DFT results

[r2SCAN+rVV10] Cd4Te2SeS (102) (space group I-42m, tetragonal): surface energy per unit area = 0.4 J/m²
[r2SCAN+rVV10] Y4ZrN5 (space group I4/m): shear modulus = 142 GPa, Young's modulus (Y) = 341 GPa